Calculated properties

| formula | case | functional | remark | reaction energy of the ligand's uptake [eV] |
|---|---|---|---|---|
| a-Al$_2$O$_3$ with an areal fluorine density of 7.2×10¹⁴ cm⁻² | reaction Al(acac)2* + F* + Hacac(g) → Al(acac)3* + HF(g) at a top Al atom (originally bonded to 2 O and 2 F), 1.11 nm² slab cell | ωB97M-V//r2SCAN+rVV10 | not checked against measurements; a state may be metastable; crowded by its periodic images; one patch of a glass that a learned potential made; the surface is metastable, as it has a lower form | 0.44 |
| fluorinated monoclinic ZrO2(-111), with 18.0 F per nm² | reaction Zr(CH3)2* + F* + CH4(g) → Zr(CH3)3* + HF(g) at a top Zr atom (originally bonded to already come out onto the surface, 6.4 Å from its site, and has 6 F), in a rebuilt form of the surface, 1.33 nm² cell | ωB97M-V//r2SCAN+rVV10 | not checked against measurements; includes a rearrangement of the surface; the surface has many rebuilt forms, and lower ones may exist; the surface is metastable, as it has a lower form | 2.65 |
| α-AlF$_3$(01-12) (CN = 5 site) | reaction Al(acac)* + F* + Sn(acac)2(g) → Al(acac)2* + SnF(acac)(g) at a top Al atom (originally bonded to 5 F), 1.92 nm² slab cell | HSE06-D3(BJ)//r2SCAN+rVV10 | not checked against measurements; a state may be metastable | 0.25 |
| Cl-terminated (-111) surface of monoclinic HfO$_2$ with 9.2 Cl atoms per nm² | reaction Hf* + CH3CN(g) → Hf(CH3CN)* at a top Hf atom (originally bonded to 4 O and 3 Cl), 1.31 nm² slab cell | HSE06-D3(BJ)//r2SCAN+rVV10 | not checked against measurements; includes the strain of a crowded layer; may include a rearrangement of the surface | -1.14 |